At the r²SCAN-D4//ωB97X-D3(BJ) level, gaseous HCl (name: hydrogen chloride) (remark: this method's mean absolute error is over its lab check's limit) shows a vertical ionisation energy (VIE) of 12.66 eV.
According to r2SCAN, a Si dangling bond (backed by three Si, a centre of the Pb family) with added H near the interface of Si2N2O on (001)-oriented Si (at a depth of 0.9 Å in the Si from interface 1) (remark: one site in one model; this method missed its lab check) has a Si-H bond length, charge state 0 of 1.479 Å, a harmonic wavenumber of the Si-H stretching vibration for charge state 0 of 2234 1/cm, an anharmonic Si-H stretch wavenumber, charge state 0 of 2163 1/cm, a harmonic Si–deuterium stretch wavenumber, q = 0 of 1608 1/cm and an anharmonic stretch wavenumber of the Si-D bond, charge 0 of 1571 1/cm.
According to HSE06 on r²SCAN geometries, an O atom (bonded to 1 Ga and 3 Zn; to 1 Ga and 2 Zn without the defect; 3.36 Å from the defect) at interstitial H (charge -1; as a hydroxyl; nearest metals Ga at 2.3 Å, Zn at 2.3 Å, Zn at 2.4 Å, Zn at 2.6 Å and Zn at 2.7 Å) in amorphous gallium-zinc oxide (1:2 Ga:Zn) (remark: such values missed their lab check; a learned potential made the glass; metals trap two of the electrons, and in HSE06 such forms are almost never as stable as charge +1; includes a lasting rearrangement of the glass) has a nuclear quadrupole coupling constant C_Q of ¹⁷O of -4.87 MHz.
According to r²SCAN+rVV10, an F atom (bonded to Si of the surface; one of 2 alike) of reacted octafluorocyclobutane (split into C4F6 (with no bond to the surface) and 2 × F (on Si)) on clean Si(100)-p(2×2) with buckled dimers (adsorbate coverage of 0.85 per nm²) (remark: other products may be lower) has a bond length between adsorbate F and surface Si of 1.61 Å and a height h above the top non-H atom of the adsorbate-free slab of 1.2 Å.
According to transition-state theory on rev-vdW-DF2//r²SCAN+rVV10, the reaction Ru(dmbd)(CO)3 → Ru(dmbd)(CO)2* + CO (Ru(dmbd)(CO)3 = tricarbonyl(2,3-dimethylbutadiene)ruthenium) at a full inhibitor layer of trimethoxy(propyl)silane (bound by Si(nPr)(OMe)3 + H* → SiC5H13O2* + CH4O; 2.8 per nm²), less one molecule per cell, on a-SiO2 with an OH site density of 4.1 sites/nm² (in-plane cell area 1.45 nm², pressure of the gas 10 Pa) (remark: not checked against measurements; from a constrained structure, not a true saddle; one patch of a glass that a learned potential made; the products lie above the transition state; the slab has a lower form; with estimated vibrations) has a log10 of the rate constant from the adsorbed state in s⁻¹ at 250 °C of -11.9.
According to ωB97M-V//ωB97X-D3(BJ), O atom elimination from HfOI upon gas-phase electron capture to leave the HfI⁻ anion (remark: not checked against measurements) has a 0 K thermochemical limit for the reaction of 6.66 eV.
At the HSE06 level, strontium replacing molybdenum in 2H-molybdenum disulphide (#194) (remark: a further charge may be stable; a lower state may be missing; the carriers may be the host's own) shows a lowest stable defect charge state of -2 e.
At the ωB97M-V/C-PCM//B3LYP-D4 level, the aqueous cleavage of the Sn-O bond of Sn(CH3)(OH)2-OSn(OH)2CH3 (a cluster model of a tin-oxo resist) by oxalic acid (3 additional explicit water molecules, 1 M etchant, pathway in which the metal first binds the incoming group) (remark: this method missed its lab check; includes the metal's uptake of water; the metal may hold too few waters; forms with a further bridge, which can be much lower, were left out) shows a Gibbs energy change ΔG for forming the prereaction complex from the separated reactants at 25 °C of 8.3 kJ mol⁻¹, a relative free energy ΔG of IM1 at 25 °C (bond still intact, new ligand other than water at the metal centre, separated reactants taken as zero) of -24.2 kJ mol⁻¹, a ΔG_TS2 relative to the free reactants (Sn-O bond forming, T = 25 °C) of -5.1 kJ mol⁻¹, a free energy of intermediate 2, with the bond unbroken and a new non-aqua ligand on the metal centre, relative to the isolated reactants at 25 °C of -71.5 kJ mol⁻¹, a relative free energy of TS3 (2 H transfers, 25 °C, isolated reactants = 0) of -45.8 kJ mol⁻¹ and a third-intermediate free energy relative to infinitely separated reactants (non-water ligand added to the metal, bond still intact, T = 25 °C) of -67.9 kJ mol⁻¹.
At the r2SCAN level, an O atom (bonded to 3 Ga at 1.86 to 1.89 Å) in amorphous indium-gallium oxide (1:1 In:Ga) (melt-quench model no. 4, without defects) (remark: such values missed their lab check; a learned potential made the glass) shows a nuclear quadrupole coupling constant C_Q of ¹⁷O of 6.20 MHz and an EFG tensor asymmetry of 0.16.
According to HSE06 on r²SCAN geometries, a Ga atom (bonded to 4 O; 3.52 Å from the defect) at interstitial H (charge -1; as H on metal; nearest metals Ga at 1.6 Å, In at 2.1 Å, Zn at 2.6 Å, Zn at 3.2 Å and Zn at 3.3 Å) in a-InGaZnO4 obtained at a quenching rate of 3 K ps⁻¹ (remark: such values missed their lab check; a learned potential made the glass; usually not the lowest form at this charge; includes a lasting rearrangement of the glass) has a quadrupole interaction constant C_Q of the ⁷¹Ga nucleus of 18.2 MHz.
At the LC-ωPBE-D3(BJ)/SMD//B3LYP-D4 with no outer waters level, the aqueous conversion of [In(H2O)6]³⁺ (octahedral, singlet) to [In(H2O)8]³⁺ (square antiprismatic, singlet) (balanced by liquid water) (remark: not checked against measurements) shows a standard Gibbs energy change at 25 °C of 40.1 kJ mol⁻¹.
At the r2SCAN level, nitrogen replacing oxygen in β-gallium(III) oxide (#12) (defect charge +1, O site with CN = 3, host d(O–Ga) = 1.84–1.94 Å) shows an O Bader charge (one atom, 1.6 Å from the defect center) of -0.92 e, a Ga Bader charge averaged over 2 atoms of the type with the lower signed value among 2 types 2.0 Å from the defect center of 1.84 e, a Bader charge of one Ga atom 2.0 Å from the defect center (higher value of the 2 types at that distance) of 1.95 e, an average Bader charge of 2 O atoms 2.7 Å from the defect center of -1.30 e, an average Bader charge of 2 O atoms 2.8 Å from the defect center of -1.30 e and an average Bader charge of 2 Ga atoms 2.9 Å from the defect center of 1.89 e.
According to transition-state theory on r²SCAN+rVV10, the reaction SiH3Cl(g) → SiH2Cl* + H* (dissociative adsorption) at the two atoms of one dimer (bare Ge and bare Ge) on clean Si(001) 2×1 (lateral cell area of 2.36 nm²) (remark: this method missed its lab check on barriers) has a log10 r (r in s⁻¹ per free site), from the gas phase at 1 Torr and 400 °C of 1.3, a log10 r (r in s⁻¹ per free site), from the gas phase at 1 Torr and 600 °C of 1.5, a log10 r (r in s⁻¹ per free site), from the gas phase at 1 Torr and 800 °C of 1.7, a log10 r (r in s⁻¹ per free site), from the gas phase at 1 Torr and 1000 °C of 1.8, a common logarithm of the rate constant in s⁻¹ for the adsorbed reactant to cross the barrier at 400 °C of 8.4 and a common logarithm of the rate constant in s⁻¹ for the adsorbed reactant to cross the barrier at 600 °C of 9.1.
At the r2SCAN level, a C dangling bond (backed by three Si, a C adatom over a second-layer C) near the interface of SiO2 on the polar faces of 4H-SiC (model 2) (depth 0.4 Å in a-SiO2 from interface 1, on Si-face 4H-SiC (0001)) (remark: one site in one model; shallow levels aren't counted) shows an equilibrium defect charge at EF − EV = 0, referenced to the 4H-SiC valence band of 1 e and a stable defect charge in the n-type limit (EF = E_CBM) of 4H-SiC of 0.00 e.
According to rev-vdW-DF2 on r²SCAN+rVV10 geometries, the reaction Hf-O + HBr → Hf-Br + H-O of one molecule with one Hf-O bond in non-crystalline HfO2 (average of 3 typical bonds) (remark: the same calculation in r2SCAN+rVV10 missed its lab check on reaction energies; a learned potential made the glass; the search is unsure in glasses with a metal; many such bonds gave no path; at some sites it includes a lasting rearrangement of the glass) has an energy change on reaction, starting from the free gas and the gas-free glass (negative when favoured) of 2.34 eV.
At the rev-vdW-DF2 level, the dissociation of adsorbed Ti(NH3)Br4 into adsorbed Ti(NH2)Br4 and H on the N/Ti-terminated TiN(100) surface (remark: a much lower path may exist) shows a N-H bond length in the transition state (breaking bond) of 1.40 Å, an imaginary frequency of the transition state (magnitude, rigid slab) of 1418 1/cm, a transition-state net Bader charge of the adsorbate of -0.71 e and a ZPE correction to Ea,fwd of -0.16 eV.